crystal, symmetry, functional, density of states within about 0.2 eV of the Fermi level [states/eV per atom]
monoclinic In₄NSb₃, Cm, PBEsol, 0.201